SnHg$_{2}$S$_{3}$ (Immm, no. 71) by PBEsol => formation energy -0.22 eV atom⁻¹
InGaAl2Sb4 (Cm) by PET-MAD-S 1.6 (machine-learned potential) => formation energy -0.24 eV atom⁻¹
HgCdSSe (P3m1, no. 156) by PBE => formation energy -0.41 eV atom⁻¹
alpha-silicon nitride (P31c, no. 159) by PW91 => formation energy -1.22 eV atom⁻¹; vs lab value: formation enthalpy -828.9 kJ/mol (α)
Sn$_{2}$ZrTe$_{4}$Se$_{2}$, freestanding sheet by r2SCAN => formation energy -0.50 eV atom⁻¹
Sc$_{2}$AlInN$_{4}$ (Pmm2, no. 25) by PBEsol => formation energy -1.23 eV atom⁻¹
SnGe$_{2}$Si$_{3}$N$_{8}$ (C2, no. 5) by rSCAN (remark: doubtful: it includes the strain energy of another functional's geometry) => formation energy -0.52 eV atom⁻¹
Fe$_{3}$Co$_{2}$Ni (Cmmm, no. 65) by PBEsol (remark: doubtful: it includes the strain energy of another functional's geometry) => formation energy 0.03 eV atom⁻¹
zinc-blende SiGe (F-43m) by PET-MAD-S 1.6 (machine-learned potential) => formation energy 0.01 eV atom⁻¹
Hf2SiN4 (R3m) by SevenNet-0 (machine-learned potential) (remark: doubtful: it relaxed to a cell whose proportions differ from the given one's by over 8%) => formation energy -1.32 eV atom⁻¹
MgSnO$_{2}$ (Pm, no. 6) by LDA (remark: doubtful: it includes the strain energy of another functional's geometry) => formation energy -1.83 eV atom⁻¹
Pb$_{2}$TiVO$_{6}$ (P4/mmm, no. 123) by SCAN (remark: doubtful: it includes the strain energy of another functional's geometry) => formation energy -2.36 eV atom⁻¹
In$_{5}$Ga$_{2}$Sb$_{7}$ (R3m, no. 160) by MACE-MPA-0 (machine-learned potential) => formation energy -0.12 eV atom⁻¹
ordered Hf$_{0.5}$Ti$_{0.5}$Ge (Pmma, no. 51) by PBE (remark: doubtful: it includes the strain energy of another functional's geometry) => formation energy -0.44 eV atom⁻¹
NbPt$_{2}$Te$_{6}$ (C2/m, no. 12) by PET-OMat-S (machine-learned potential) => formation energy -0.33 eV atom⁻¹
perovskite Ti$_{3}$AlN by SevenNet-l3i5 (machine-learned potential) => formation energy -1.00 eV atom⁻¹
Ti$_{2}$NiCu (P2$_{1}$/m, no. 11) by r2SCAN => formation energy -0.23 eV atom⁻¹
MgLaLuO$_{4}$ (I4mm, no. 107) by PBE => formation energy -3.02 eV atom⁻¹
copper antimony disulfide (CuSbS$_{2}$) (Amm2, no. 38) by PBE+D3 => formation energy -0.11 eV atom⁻¹; vs lab value: CuSbS2 (Pnma): formation enthalpy -119 kJ/mol (298 K, EMF)
PtInSn (P$\bar{4}$m2, no. 115) by PBEsol => formation energy -0.50 eV atom⁻¹
Lu$_{2}$CuGa$_{8}$ (P4/mmm, no. 123) by PBE => formation energy -0.36 eV atom⁻¹
MnFeGe$_{4}$ (I422, no. 97) by MACE-MPA-0 (machine-learned potential) => formation energy -0.04 eV atom⁻¹
Mo$_{2}$Ta$_{2}$CN$_{3}$ (P3m1, no. 156) by MACE-MPA-0 (machine-learned potential) => formation energy -0.55 eV atom⁻¹
MnPtNi$_{6}$ (P4/mmm, no. 123) by r2SCAN (remark: doubtful: it includes the strain energy of another functional's geometry) => formation energy -0.12 eV atom⁻¹